Simulation summary

1. Rh(CH2CHCHCH2)Cp adsorbed on Rh(211) precovered with 7.3 CO per nm², 1.78 nm² of surface per periodic cell: rev-vdW-DF2 nearest-neighbor distance from adsorbate Rh to surface Rh 2.60 Å, minimum adsorbate–surface C–Rh distance 2.13 Å, maximum C–C bond distance in the adsorbate 1.46 Å, longest rhodium-carbon bond length in the adsorbate 2.28 Å
2. monoclinic (P21/c) ZrO2 with Sr on 6.25% of the cation sites and Ta on 12.5% of the cation sites, stress-free, one quasi-random Zr26Ta4Sr2O64 cell: DFT (r2SCAN) (remark: not checked against measurements) total energy difference with respect to the polar Pca2_1 polymorph -55.5 meV per formula unit
3. BH$_{2}$(ads) on (CH$_{3}$)$_{3}$CN-precovered Mo(321) with a (CH$_{3}$)$_{3}$CN areal density of 3.0 × 10^14 cm⁻², 1.67 nm² of surface per periodic cell: rev-vdW-DF2 (remark: the layer rearranges into a lower form than its reference; the search may have missed a lower arrangement of the layer) minimum adsorbate–surface B–Mo distance 2.29 Å, minimum adsorbate–surface H–Mo distance 1.93 Å, longest boron-hydrogen bond length in the adsorbate 1.31 Å
4. reaction AlH3(N(CH3)3)* → AlH2(N(CH3)3)* + H* on Al/Rh-terminated RhAl(110) precovered with 15.8 Al per nm², 1.01 nm² of surface per periodic cell: r2SCAN+rVV10//rev-vdW-DF2 (remark: the same calculation in rev-vdW-DF2 missed its lab check on clean surfaces' barriers; the surface itself rearranges; an adsorbed state may be short-lived; the barrier may be too high, as the path starts above the reactants' lowest state) E$_{TS}$ − E$_{IS}$, with the adsorbed reactant as initial state 0.54 eV
5. hexagonal BN, (C$_{\mathrm{B}}$ + Be$_{\mathrm{B}}$) complex, at the measured lattice, charge -1, spin 1/2, about Cs symmetry, nucleus: B with 3 N at 1.40 to 1.48 Å, 2.54 Å from the atom with the most spin: r2SCAN on HSE06 geometries e²qQ/h for ¹¹B 3.38 MHz, ∫(ρ↑ − ρ↓) dV over the atom's Voronoi cell 0.042 electrons
6. amorphous In-Ga-O with In:Ga = 2:1, O atom (bonded to 1 In and 2 Ga at 1.83 to 2.19 Å), pristine, quenched model 3: r2SCAN with semicore states (remark: such values missed their lab check; a learned potential made the glass) ¹⁷O quadrupole coupling C_Q (eQV_zz/h) 6.21 MHz
7. In monomer on Zn(0001): transition-state theory on RPBE with r2SCAN+rVV10's prefactor (remark: the same calculation in r2SCAN+rVV10 missed its lab check on barriers; only a scale, as the barrier is under 3 kT) site-to-site jump frequency per path along the easiest direction at 25 °C 4.6e+11 s⁻¹, site-to-site jump frequency per path along the easiest direction at 100 °C 5.1e+11 s⁻¹, site-to-site jump frequency per path along the easiest direction at 250 °C 5.7e+11 s⁻¹, site-to-site jump frequency per path along the easiest direction at 400 °C 6.1e+11 s⁻¹
8. neutral Al–Sb bond hydrolysis in Al(OH)$_{2}$(H$_{2}$O)–SbH$_{2}$ (AlSb cluster model) in water, hydrolysis in pure water, 3 additional explicit water molecules: ωB97M-V/SMD//B3LYP-D4 (remark: this method missed its lab check; includes the metal's uptake of water; the metal may hold too few waters) electronic energy of the intermediate relative to the separated reactants (with the bond broken and no new group other than water on the metal) -70.9 kJ/mol, electronic energy of the second transition state (hydrogen transfer) with respect to the isolated reactants -53.0 kJ/mol
9. InP, (Cd$_{\mathrm{In}}$ + C$_{\mathrm{P}}$) complex, charge -1, spin 1/2, about C3v symmetry, nucleus: In with 1 C at 2.23 Å and 3 P at 2.59 to 2.61 Å, 2.23 Å from the atom with the most spin, mean of 3 alike: DD-PBE0 on HSE06 geometries ∫(ρ↑ − ρ↓) dV over the atom's Voronoi cell -0.002 electrons
10. cubic diamond (C), (Mg$_{\mathrm{C}}$ + Be$_{\mathrm{C}}$) complex, charge 0, spin 1, about C3v symmetry, nucleus: C with 4 C at 1.54 to 1.55 Å, 2.52 Å from the atom with the most spin, mean of 3 alike: PBEsol on HSE06 geometries isotropic ¹³C hyperfine coupling constant 2.38 MHz, dipolar part of the ¹³C hyperfine interaction, (A∥ − A$_{iso}$)/2 -0.58 MHz, ∫(ρ↑ − ρ↓) dV over the atom's Voronoi cell 0.010 electrons
11. a Ga dangling bond (backed by three N) with added Cl near the interface of SiO2 on the polar faces of Al0.25Ga0.75N, 0.5 Å into the Al0.25Ga0.75N from interface 1, the metal face, (0001), of Al0.25Ga0.75N against SiO2: hybrid DFT (HSE06) (remark: one site in one model; the passivant also bonds to other atoms) net spin magnetic moment in charge state 0 0.00 μ_B, d(Cl–Al), shortest bond of the Cl atom, q = 0 2.426 Å, IAO partial charge on Cl (charge state 0) -0.13 e
12. iPrOH adsorbed on bare GaN(10-10), molecularly adsorbed at 1.01 per nm²: r2SCAN+rVV10 (remark: at best metastable, as a reacted form is lower in r2SCAN+rVV10) surface deformation energy 0.26 eV, adsorbate deformation energy 0.29 eV, E$_{int}$ between the deformed adsorbate and surface -2.37 eV, nonlocal dispersion component of E$_{ads}$ -0.32 eV
13. germanium dangling bond back-bonded to three germanium atoms near the interface of Al$_{2}$O$_{3}$ with Ge(001), 0.7 Å into the Ge from interface 1, the upper (001) face of Ge against Al2O3, total charge 0, reaction: Ge-H + H2O → Ge-OH + H2: HISS (remark: one path at one site in one model; an end point may not be fully relaxed; the path dips below its start; not checked against measurements) energy of the reaction's starting structure, taking the isolated uncharged passivated site plus H$_{2}$O in vacuum as zero 0.47 eV
14. a-Ga$_{2}$O$_{3}$, Ga atom (bonded to 5 O at 1.81 to 2.14 Å), pristine, quenched model 8: LAK on r2SCAN geometries (remark: such values missed their lab check; a learned potential made the glass) ⁷¹Ga QCC (C_Q) 22.1 MHz
15. amorphous SiO$_{2}$ with a surface OH density of 4.1 nm⁻², band of the Hf-N stretch of N bonded to two C and Hf (mixed with the rock of CH3 bonded to N; symmetric N-C stretch of CH3 bonded to N; the higher in wavenumber of 2 such; one mode per cell) at the reacting site before the step O-H* + O-Hf(C5H5)(NMe2)2* → (O)2Hf(C5H5)(NMe2)* + HNMe2 (earlier: HfCp(NMe2)3 binds at O-H and loses NMe2 as HNMe2), cell covering 1.5 square nanometres: r2SCAN+rVV10 (remark: one small patch, and a learned potential made the glass) average length of the stretching bonds 2.006 Å, axial component of the bond's Cartesian interatomic force constant 19.8 eV/Å², share of the assigned vibration in the band 43 %
16. w-Al$_{0.75}$Sc$_{0.25}$N with 6.25% O on the anion sublattice and 2.08% compensating vacancies on the cation sublattice, (0001) film, equibiaxial strain +2%, one SQS realization (Al$_{35}$Sc$_{12}$N$_{45}$O$_{3}$), lowest unconstrained path found for polarization switching in 48 f.u.: DFT-LDA (remark: not checked against measurements) polarization reversal barrier 55.8 meV per formula unit